First-principles data

According to r2SCAN, KLiZnSe2 (I-4m2) has an atomic volume of 23.2 Å3/atom.